TaTiZnGa (I-4m2) was studied in DFT (LDA), where its formation energy from the elements equals -0.28 eV/atom.
AgGaMg2Te4 (I-42m, #121) was studied in PET-OMAD-S (machine-learned potential), where its B_0 equals 39 GPa.
As2BaCuSr (Cmc21, #36) was studied in HSE12s+SOC, where its calculated band-gap energy equals 0.00 eV.
Within DFT-r2SCAN, OsSi4P4 (P1) (+1.5% uniaxial strain along [010]) is found to have a volume per atom of 17.0 A^3/atom.
Within DFT-HSE06, Br4LiNi (I-4, #82) is found to have a magnetic moment of 0.00 μB/atom.
ZrRuIr6 (P4/mmm) was studied in DFT-r2SCAN, where its calculated band-gap energy equals 0.00 eV.
Within PBE0-1/3, O6SSnSr (P312, #149) is found to have a lowest optical phonon frequency at Γ (imaginary shown as negative) of 132.7 cm-1.
Mg2IrCuN2 (Pmmm) was studied in WC, where its calculated band-gap energy equals 0.00 eV.
Within DD-r2SCANH, Br2O2Pb2Zn (C2/m, #12) is found to have a calculated band-gap energy of 3.83 eV.
CdHg2In3S3Sb3 (Cm, #8) was studied in r2SCAN+rVV10, where its formation energy from the elements equals -0.31 eV/atom.
Y2Ni2Ga (Immm) (-0.75% biaxial strain in the (001) plane) was studied in DFT (LDA), where its volume per atom equals 17.0 A^3/atom.
Within PBEsol+SOC, Au2AgCoIn2 (P-4m2) (remark: not the ground state) is found to have a magnetic moment of 0.28 μB/atom.
Within r2SCAN+rVV10, H6IrKPb (F-43m, #216) is found to have a volume per atom of 12.4 A^3/atom.
Within DFT-PBEsol, η-N2Ti3 (pressure: 20 GPa) is found to have a lowest optical phonon frequency at Γ (imaginary shown as negative) of 143.9 cm-1.
N2H8AtCl (F-43m) was studied in PET-MAD-S 1.6 (machine-learned potential), where its volume per atom equals 12.2 A^3/atom.
Cu2O5Zn3 (R3m, #160) was studied in DFT-HSE06, where its formation energy from the elements equals -0.93 eV/atom.
TiSi2C3 (P3m1) was studied in DFT-PBEsol (remark: doubtful), where its ε_∞ (isotropic average) equals 11.48 and its zero-frequency electronic refractive index (directional average) equals 3.389.
LaNiSb (F-43m, #216) was studied in DFT (LDA), where its lowest optical phonon frequency at Γ (imaginary shown as negative) equals 123.6 cm-1.
Within RPA@PBEsol, IrRu (Pm-3m, #221) (remark: doubtful: it includes the strain energy of another functional's geometry) is found to have a formation energy from the elements of 0.57 eV/atom.
Within MACE-MPA-0+D3(BJ) (machine-learned potential), PbTiF6 (Fm-3m) (-1.5% uniaxial strain along [001]) is found to have an E_strain of 1.954 meV per atom and a uniaxial stress (tension positive) of -2.089 GPa.
Within DFT-r2SCAN, ordered CaTe0.2Se0.8 (Immm, #71) (pressure: 0.5 GPa) is found to have a lowest optical phonon frequency at Γ (imaginary shown as negative) of 69.68 cm-1, an ε_∞ (isotropic average) of 5.290 and a zero-frequency electronic refractive index (directional average) of 2.300.
Within DFT-PBEsol, YbLuCo4 (I-4m2) (remark: doubtful) is found to have a density of states N(E) averaged over approximately E_F ± 0.4 eV of 1.936 states/eV per atom, a spin polarisation near the Fermi level of -54.49 % and an YbCo2–LuCo2 mixing energy (Fd-3m endmembers as reference) of 3.187 meV per atom.
Within DFT-r2SCAN, cubic sodium antimonide (Fm-3m, #225) ((001) plane strained biaxially by +2.25%, remaining dimensions unchanged) is found to have an E_strain of 3.095 meV per atom and a mean in-plane stress σ_∥ (positive = tensile) of 0.929 GPa.
AlCuSe4Sn (I-4, #82) ((001) biaxial strain, ε = +1%) was studied in DFT-PBEsol, where its lowest optical phonon frequency at Γ (imaginary shown as negative) equals 64.27 cm-1.